DFT results

When the gas-phase dissociative electron attachment e⁻ + MoCl5(SMe) → MoCl4(SMe) + Cl⁻ is calculated with ωB97M-V//ωB97X-D3(BJ) (remark: not checked against measurements; spin-contaminated), the thermochemical threshold energy at 0 K is -2.48 eV. We ran r2SCAN on an In atom (neighbours O at 2.07, 2.11, 2.13, 2.16 and 2.20 Å; nearest metal Zn at 2.97 Å; 4.69 Å from the defect) at an O vacancy (charge +1; the missing O was bonded to 2 Ga and 1 Zn; nearest metals Zn at 1.8 Å, Ga at 1.8 Å, Ga at 2.9 Å, Ga at 3.2 Å and Ga at 3.2 Å) in amorphous In-Ga-Zn-O (In:Ga:Zn = 1:2:1) (remark: not checked against measurements; a learned potential made the glass; this method's Ga and In couplings were 30 to 70% too small in two measured radicals; the isotropic part lacks core polarization; this form is never the stable one in HSE06) and found that its isotropic ¹¹⁵In hyperfine coupling is 56.7 MHz, its principal ¹¹⁵In hyperfine value (smallest in size) is 53.5 MHz, its principal ¹¹⁵In hyperfine value (middle in size) is 53.9 MHz and its principal ¹¹⁵In hyperfine value (largest in size) is 62.6 MHz. We ran r2SCAN on an O atom (bonded to 1 In, 2 Ga and 1 Zn; 3.84 Å from the defect) at interstitial H (charge -1; as a hydroxyl; nearest metals Ga at 2.5 Å, Zn at 2.7 Å, In at 2.8 Å, In at 3.1 Å and In at 3.1 Å) in low-density non-crystalline InGaZnO4 (mass density 4.75 g/cm³) (remark: such values missed their lab check; a learned potential made the glass; metals trap two of the electrons, and in HSE06 such forms are almost never as stable as charge +1; includes a lasting rearrangement of the glass) and found that its quadrupole coupling C_Q of ¹⁷O is -3.39 MHz and its field-gradient asymmetry η is 0.64. When Si(OH)2F–OSi(OH)3 + H2O (aqueous Si–O cleavage assisted by H2SO4, SiO2 cluster model) (associative reaction path, 1 M etchant as a preformed complex, 3 added explicit waters) is calculated with ωB97M-V/SMD//B3LYP-D4 (remark: this method missed its lab check), the Gibbs energy of the third intermediate relative to the separated reactants (adduct, 25 °C) is 54.6 kJ/mol, the Gibbs energy of the fourth transition state relative to the separated reactants (Si-O breaks, 25 °C) is 56.6 kJ/mol and the Gibbs energy of the product complex relative to the separated reactants (25 °C) is 31.5 kJ/mol. We ran r2SCAN+rVV10//rev-vdW-DF2 on the carbon-depositing step CH3C* → CH3* + C* on mixed cobalt/silicon-terminated CoSi(100) (remark: the same calculation in rev-vdW-DF2 missed its lab check; the slab's lower magnetic state isn't used) and found that its activation barrier from the adsorbed reactant is 2.22 eV. When the gas-phase protolysis BCl3 + H2O2 → BCl2OOH + HCl is calculated with PW6B95-D3(BJ)//ωB97X-D3(BJ), the reaction enthalpy at 298 K is -48.2 kJ/mol. We ran LAK on r2SCAN geometries on an O atom (bonded to 2 In and 3 Zn at 2.11 to 2.25 Å) in amorphous In-Zn oxide (In:Zn = 1:2) (defect-free, quenched sample 1) (remark: such values missed their lab check; a learned potential made the glass) and found that its quadrupole coupling C_Q of ¹⁷O is 2.33 MHz. We ran HSE06 on Al2O3/Ge(001) interface with a nearby oxygen vacancy (3.5 Å into the amorphous Al2O3 from interface 1, the upper (001) face of Ge against Al2O3, at a site bonded to 3 Al, Fermi level at the VBM of Ge, against O2 molecules) (remark: one site in one model; not checked against measurements) and found that its formation energy (charge +1) is 5.78 eV and its formation energy (charge 0) is 6.38 eV. When Ti(HBr)(NH2)Br2/TiN(100) with mixed N/Ti termination is calculated with RPBE//rev-vdW-DF2 (remark: the same calculation in rev-vdW-DF2 missed its lab check), the formation energy (against Ti(s), HBr(g), NH3(g) and H2(g)) is -3.94 eV. We ran rev-vdW-DF2 on CNC(CH2)NC adsorbed on Co(0001) and found that its net Bader charge on the adsorbate is -0.92 e, its work function change on adsorption (one adsorbate per 0.85 nm²) is -0.28 eV and its highest harmonic wavenumber of the adsorbate is 3198 cm-1. We ran HSE06 ΔSCF on r2SCAN+rVV10 geometries on a surface O atom (bonded to Si, and to Hf of the adsorbate; 0.3 Å below the adsorbate-free surface's top heavy atom) beside reacted Hf(OiPr)4 (turned into C12H29HfO4 (with H from the slab, on O)) on α-cristobalite SiO2(101) with 4.9 single silanols per nm² (coverage 0.61 per nm²) (remark: its lab check passed, but had no case like this; other products may be lower) and found that its core-level O 1s binding energy (from the vacuum level of the adsorbate-free surface, calibrated to one measured line) is 535.94 eV and its core-level O 1s binding-energy shift (relative to the substrate's own line) is -2.01 eV. When interstitial Ti in β-Si3N4 (space group P63/m) (net spin 2 μB at charge 0 and 1 μB at charge -1, in a metastable form at charge 0) is calculated with r2SCAN (remark: one charge is never the lowest (negative U); this method missed its lab check), the transition level above valence band (0/-1) is 2.99 eV and the transition level below conduction band (0/-1) is 2.00 eV.